{"compound": "dissociative ionization of gaseous In(O₂CH)₃ by electron impact to give In(O₂CH)₂, rearranged O₂CH⁺ and 2 outgoing electrons", "method": "ωB97M-V//ωB97X-D3(BJ)", "remark": "not checked against measurements", "minimum energy thermochemically required for the reaction at 0 K [eV]": 11.66}
{"compound": "gas-phase dissociative ionization e⁻ + InH3(NHMe2) → InH3 + HNMe2⁺ + 2 e⁻", "method": "ωB97M-V//ωB97X-D3(BJ)", "remark": "not checked against measurements", "minimum energy thermochemically required for the reaction at 0 K [eV]": 9.08}
{"compound": "the gas-phase ion-pair formation e⁻ + FeF → Fe⁺ + F⁻ + e⁻", "method": "PBE0-D3(BJ)//ωB97X-D3(BJ)", "remark": "not checked against measurements; a ground state's spin is unsure", "minimum energy thermochemically required for the reaction at 0 K [eV]": 9.20}
{"compound": "gas-phase dissociative electron attachment e⁻ + PH2(SiMe3) → PH(SiMe3) + H⁻", "method": "B2GP-PLYP-D3(BJ)//ωB97X-D3(BJ)", "remark": "not checked against measurements", "minimum energy thermochemically required for the reaction at 0 K [eV]": 2.87}
{"compound": "the gas-phase dissociative electron attachment e⁻ + BCl2(OSiH3) → BCl(OSiH3)⁻ (rearranged) + Cl", "method": "r²SCAN-D4//ωB97X-D3(BJ)", "remark": "not checked against measurements", "minimum energy thermochemically required for the reaction at 0 K [eV]": 2.52}
{"compound": "electron-attachment-induced cleavage of vapor-phase Co(O)H into neutral CoH and the atomic oxygen anion", "method": "r²SCAN-D4//ωB97X-D3(BJ)", "remark": "not checked against measurements", "minimum energy thermochemically required for the reaction at 0 K [eV]": 2.93}
{"compound": "the gas-phase dissociative ionization e⁻ + Ag(allyl) → Ag⁺ + allyl + 2 e⁻", "method": "CCSD(T)//ωB97X-D3(BJ)", "remark": "not checked against measurements", "minimum energy thermochemically required for the reaction at 0 K [eV]": 8.88}
{"compound": "Br⁻ + NFBr⁺ ion-pair channel of gas-phase NFBr₂ under electron impact", "method": "B2GP-PLYP-D3(BJ)//ωB97X-D3(BJ)", "remark": "not checked against measurements", "minimum energy thermochemically required for the reaction at 0 K [eV]": 8.22}
{"compound": "the gas-phase dissociative ionization e⁻ + SeCl(NMe2) → SeCl⁺ + NMe2 + 2 e⁻", "method": "PBE0-D3(BJ)//ωB97X-D3(BJ)", "remark": "not checked against measurements", "minimum energy thermochemically required for the reaction at 0 K [eV]": 11.55}
{"compound": "Br⁻ + Ru(CO)₄⁺ ion-pair channel of gas-phase RuBr(CO)₄ under electron impact", "method": "PBE0-D3(BJ)//ωB97X-D3(BJ)", "remark": "not checked against measurements", "minimum energy thermochemically required for the reaction at 0 K [eV]": 6.64}
{"compound": "gas-phase electron–RuCl₄ collision process yielding the RuCl₃⁺ fragment ion, a neutral Cl atom and 2 free electrons", "method": "PBE0-D3(BJ)//ωB97X-D3(BJ)", "remark": "not checked against measurements; a ground state's spin is unsure", "minimum energy thermochemically required for the reaction at 0 K [eV]": 11.92}
{"compound": "gas-phase dissociative electron attachment e⁻ + PMe2(OtBu) → PMe2⁻ + OtBu", "method": "r²SCAN-D4//ωB97X-D3(BJ)", "remark": "not checked against measurements", "minimum energy thermochemically required for the reaction at 0 K [eV]": 2.92}